First-principles data

Calculations on NH3 adsorbed on a full inhibitor layer of butanethiol (bound by BuSH → C4H9* + S* + ½ H2; 2.7 per nm²) on bare (110) face of tungsten (1.48 nm² cell) with optB88-vdW//r²SCAN+rVV10 (remark: r2SCAN+rVV10 missed its lab check on layers' densities and losses; includes a rearrangement of the surface) yield a molecular adsorption energy, E(surface + molecule) − E(surface) − E(molecule) of -0.37 eV.
Calculations on triisobutylaluminium adsorbed on methylated a-SiO₂ representing SiOCH, with surface densities of 2.8 nm⁻² for Si-CH₃ and 1.4 nm⁻² for OH (1.45 nm² cell) with optB88-vdW//r²SCAN+rVV10 (remark: not checked against measurements; crowded by its periodic images; one patch of a glass that a learned potential made; the slab may have a lower form) yield a molecular adsorption energy, E(surface + molecule) − E(surface) − E(molecule) of -1.57 eV.
With r²SCAN+rVV10, we obtain for bis(ethylcyclopentadienyl)ruthenium adsorbed on a full inhibitor layer of butyltrihydroxysilane (bound by Si(nBu)(OH)3 + NH2* → SiC4H11O3* + NH3; 3.4 per nm²) on a-Si₃N₄ with an areal density of 4.3 per nm² for NH₂ and 4.3 per nm² for NH (1.16 nm² cell) (remark: not checked against measurements; one patch of a glass that a learned potential made; the slab has a lower form) a molecular adsorption energy, E(surface + molecule) − E(surface) − E(molecule) of -0.96 eV.
With r²SCAN+rVV10, we obtain for NH3 adsorbed on a full inhibitor layer of butanethiol (bound by BuSH → C4H9S* + ½ H2; 5.7 per nm²) on bare (0001) face of ruthenium (1.57 nm² cell) (remark: this method missed its lab check on layers' densities and losses; includes a rearrangement of the surface) a molecular adsorption energy, E(surface + molecule) − E(surface) − E(molecule) of -0.12 eV.
Calculations on MoO2Cl2 adsorbed on a full inhibitor layer of 1,3-diisopropylimidazol-2-ylidene (bound by IiPr → IiPr*; 0.9 per nm²) on a-Al₂O₃ with a surface OH coverage of 7.2 per nm² (1.11 nm² cell) with optB88-vdW//r²SCAN+rVV10 (remark: not checked against measurements; one patch of a glass that a learned potential made; the slab has a lower form) yield a molecular adsorption energy, E(surface + molecule) − E(surface) − E(molecule) of -1.82 eV.